DFT results

We ran transition-state theory on optB88-vdW//r²SCAN+rVV10 on the reaction C6H6N* + NH3 → aniline + NH2* at a full inhibitor layer of aniline (bound by aniline → C6H6N* + ½ H2; 5.4 per nm²) on bare Cu(111) surface (1.48 nm² supercell, gas pressure 10 Pa) (remark: r2SCAN+rVV10 missed its lab check on layers' densities and losses; the loss may only thin the layer; the reference surface relaxed to a lower form) and found that its log₁₀ of the net reaction rate per surface site (s⁻¹) at 150 °C, side reactions ignored is -5.9, its log₁₀ of the net reaction rate per surface site (s⁻¹) at 250 °C, side reactions ignored is -4.4, its log₁₀ of the net reaction rate per surface site (s⁻¹) at 350 °C, side reactions ignored is -3.4 and its log₁₀ of the net reaction rate per surface site (s⁻¹) at 450 °C, side reactions ignored is -2.7. We ran r2SCAN on 4H-SiC (space group P6₃mc) in which As replaces 2.08% of the Si atoms (1.0×10²¹ cm⁻³) (ordered array of neutral impurities on quasi-cubic (k) sites, 4 nearest-neighbor C, pure host's r2SCAN lattice, local symmetry 3m, spin-orbit coupling neglected) (remark: not checked against measurements; another form is close in energy, and other methods may prefer it) and found that its impurity scattering potential for electrons (rms matrix element times cell volume) at q = 1.18 Å⁻¹ and 0.00 eV from the conduction band edge is 19 eV Å³. We ran one-shot HSE06 on r²SCAN+rVV10 orbitals and geometries on a slab model of the orthorhombic Pca21 Hf0.5Zr0.5O2 (101) surface (free-standing, 8 cation layers) (polarization along c, alternating Hf and Zr planes, 1 F⁻ adsorbed on the positive surface and as many O replaced by F on the negative surface per 37 Å² cell) (remark: not checked against measurements; the k-mesh can miss a band edge) and found that its ionization energy (IE) of the surface toward which the polarization points is 7.67 eV, its ionisation potential at the negatively polarised face is 8.18 eV, its P+ surface electron affinity is 2.32 eV, its Eea (negatively polarised face) is 2.83 eV and its calculated band gap (counting any surface states) is 5.35 eV. When an N dangling bond (backed by two Si) near the interface of nitrided SiO2 on Si(110) (0.3 Å into the amorphous SiO2 from interface 2, total charge +1, reaction: N-H + H in a bond of the channel → bare N + H2) is calculated with HSE06 + transition-state theory with a kT/h prefactor (remark: one path at one site in one model; a route with other bond changes is lower; not checked against measurements), the log10 of the zero-point-energy-corrected forward reaction frequency in Hz (s⁻¹) at 125 °C is -15.4 and the log10 of the zero-point-energy-corrected forward reaction frequency in Hz (s⁻¹) at 400 °C is -3.6. When the gas-phase reaction MoCl5 → MoCl4 + Cl is calculated with PBE0-D3(BJ), the ΔrH(298 K) is 181.7 kJ mol⁻¹ and the reaction entropy change, ΔSr, at 298 K and 1 bar is 137 J/(mol K). When W [Im-3m] (isotropic in-plane tensile strain, (111) orientation, out-of-plane lattice spacing optimized) is calculated with r2SCAN (remark: past the first instability in r2SCAN), the mean in-plane Cauchy stress at a biaxial strain of 24% is 50.8 GPa. When a C atom (in C5H14InO; bonded to H, O and 2 C) of reacted InMe2(OiPr) (turned into C5H14InO (with H from the slab, on O)) on α-cristobalite SiO2(101) with 4.9 Q³ silanols/nm² (adsorbed at a surface density of 0.61 × 10¹⁴ per cm²) is calculated with r²SCAN on r²SCAN+rVV10 geometries (remark: other products may be lower), the net Bader charge of the carbon atom in the ground state is 0.43 e, the final-state partial charge on C from Bader analysis, including the charge of the core hole is -0.58 e and the Bader electrons gained by the adsorbate upon core-hole creation (overestimates the charge transfer) is 0.08. When zinc-blende BP is calculated with rev-vdW-DF2 (remark: not checked against measurements), the harmonic Gibbs formation energy at 200 °C vs. α-boron and black phosphorus is -0.419 eV atom⁻¹, the harmonic Gibbs formation energy at 300 °C vs. α-boron and black phosphorus is -0.413 eV atom⁻¹ and the harmonic Gibbs formation energy at 400 °C vs. α-boron and black phosphorus is -0.408 eV atom⁻¹. When O-site F in amorphous In-Ga mixed oxide ([In]:[Ga] = 2:1) (on the oxygen site formerly bound to gallium at 1.85 and 2.23 Å and to indium at 2.17 and 2.18 Å) is calculated with HSE06 (remark: a learned potential made the glass; not checked against measurements; one site in one model), the Ec − ε(+1/-1) is -0.88 eV. When the recoil ejection of Si from the surface of pristine Si(100) in the p(2×2) asymmetric-dimer structure (kick along the outward normal to the Si atom, which has 4 Si-Si bonds to the surface and lies 1.46 Å below the highest atom, 1.18 nm² cell at 0 K, one trajectory after a recoil of 10.49 eV) is calculated with r²SCAN molecular dynamics, the maximum attractive force on the departing Si atom is 4.11 eV/Å, the silicon height increase Δh at peak force is 0.72 angstrom, the ejection angle from the surface normal as the Si clears the surface is 21 deg, the surface-parallel component of the Si kinetic energy at escape is 0.10 eV, the E_kin of the slab at the instant the ejected Si clears the surface is 1.05 eV and the maximum substrate atom displacement at the moment of Si escape is 1.02 angstrom. When a surface Hf atom (bonded to 7 O; 1.8 Å below the adsorbate-free surface's top heavy atom) beside reacted tBuCOOH (split into C5H9O2 (on Hf) and H (on O)) on HfO2(-111) (monoclinic, hydroxylated, 2.3 terminal OH nm⁻² + 2.3 bridging OH nm⁻²) (adsorbed at a surface density of 0.76 × 10¹⁴ per cm²) is calculated with PBEsol ΔSCF on r²SCAN+rVV10 geometries (remark: its lab check passed, but had no case like this; its calibration, in a metal, may not carry over; other products may be lower; less sure for a transition metal in a compound), the Hf 4f7/2 XPS peak position on a binding-energy scale zeroed at the adsorbate-free surface's vacuum level and calibrated with one measured line is 21.13 eV. When the reaction CCHCHCHC* → CHCHC* + CHC* on Si-terminated Mo3Si(110) is calculated with harmonic transition-state theory on optB88-vdW//rev-vdW-DF2 (remark: the same calculation in rev-vdW-DF2 missed its lab check on barriers), the log10 of the forward rate constant in s⁻¹ at 200 °C is -0.5, the log10 of the forward rate constant in s⁻¹ at 300 °C is 1.8, the log10 of the forward rate constant in s⁻¹ at 400 °C is 3.4 and the 300 °C reverse rate constant per site at unit coverages, log10(k/s⁻¹) is 2.1. When the gas-phase dissociative ionization e⁻ + NHiPr → iPr + NH⁺ + 2 e⁻ (parent molecule: isopropylaminyl radical) is calculated with r²SCAN-D4//ωB97X-D3(BJ) (remark: not checked against measurements; a ground state's spin is unsure), the thermochemical threshold at 0 K is 16.78 eV. When wurtzite AlN co-doped with Zn (16.7% of cation sites) and Ti (16.7% of cation sites) ((0001)-oriented film at 0% biaxial strain, single Al32Zn8Ti8N48 special quasirandom structure, monodomain) is calculated with r2SCAN (remark: not checked against measurements), the stiffness matrix element C11 is 339 GPa, the stiffness matrix element C12 is 140 GPa, the stiffness matrix element C13 is 119 GPa, the stiffness matrix element C33 is 298 GPa and the stiffness matrix element C44 is 97 GPa. When the aqueous conversion of [Pb(C2H6O7P2)(H2O)3] (roughly square pyramidal, singlet, ligand bound by 2 phosphoryl O, protonated at alcohol O and phosphoryl O ×2) to [Pb(C2H6O7P2)(H2O)2] (seesaw, singlet, ligand bound by 2 phosphoryl O, protonated at alcohol O and phosphoryl O ×2) (balanced by liquid water; ligand, in any protonation state: 1-hydroxyethane-1,1-diphosphonate) is calculated with LC-ωPBE-D3(BJ)/SMD//B3LYP-D4 with no outer waters (remark: not checked against measurements), the standard ΔG at 25 °C is -10.6 kJ mol⁻¹. When an O atom (bonded to 3 In and 1 Zn; 3.76 Å from the defect) at an O vacancy (charge +2; the missing O was bonded to 3 In and 1 Zn; nearest metals In at 2.1 Å, In at 2.2 Å, Zn at 2.3 Å, In at 2.7 Å and Zn at 3.2 Å) in amorphous oxide of In and Zn in the atomic ratio 2:1 is calculated with HSE06 on r²SCAN geometries (remark: such values missed their lab check; a learned potential made the glass; includes a lasting rearrangement of the glass; the sign means little, as η is near 1), the electric quadrupole coupling constant C_Q of the O-17 nucleus is 1.99 MHz.